DFT results

LiCaP (lithium calcium phosphide) (Pnma)
functional: HSE06
net magnetic moment μ: 0.0 Bohr magnetons per atom

WSeS (Pnma)
functional: r2SCAN+rVV10
net magnetic moment μ: 0.0 Bohr magnetons per atom

BaZnBiF (barium zinc bismuth fluoride) (P4/nmm)
functional: r2SCAN+rVV10
net magnetic moment μ: 0.0 Bohr magnetons per atom

Zr6CuPb2 intermetallic (P-62m)
functional: r2SCAN
net magnetic moment μ: 0.0 Bohr magnetons per atom

SrIr4B4 (strontium iridium boride) (P4_2/n)
functional: r2SCAN
net magnetic moment μ: 0.0 Bohr magnetons per atom

Cs2Mg2Te3 (cesium magnesium telluride) (C2/m)
functional: r2SCAN+rVV10
net magnetic moment μ: 0.0 Bohr magnetons per atom

Tl6WO12 (thallium tungsten oxide) (R-3)
functional: HSE06
net magnetic moment μ: 0.0 Bohr magnetons per atom

Sr3Al3N5 (strontium aluminum nitride) (P-1)
functional: r2SCAN
net magnetic moment μ: 0.0 Bohr magnetons per atom

GeH4 (P2_12_12_1)
functional: r2SCAN+D4
net magnetic moment μ: 0.0 Bohr magnetons per atom

Bi3TeS2 (P-3m1)
functional: vdW-DF-cx
net magnetic moment μ: 0.0 Bohr magnetons per atom

Cs2ZrW3O12 (cesium zirconium tungsten oxide) (C2)
functional: r2SCAN+rVV10
net magnetic moment μ: 0.0 Bohr magnetons per atom

FeCo3Ge (R3m)
functional: r2SCAN
net magnetic moment μ: 1.5 Bohr magnetons per atom

Mg3N2 (Ia-3)
functional: r2SCAN
net magnetic moment μ: 0.0 Bohr magnetons per atom

CuGeAsTe (Pca2_1)
functional: HSE06
net magnetic moment μ: 0.0 Bohr magnetons per atom

ordered Sr0.75Ca0.25O (Pm-3m)
functional: r2SCANh
net magnetic moment μ: 0.0 Bohr magnetons per atom

CaZrO3 (calcium zirconium oxide) (R3c)
functional: r2SCAN
net magnetic moment μ: 0.0 Bohr magnetons per atom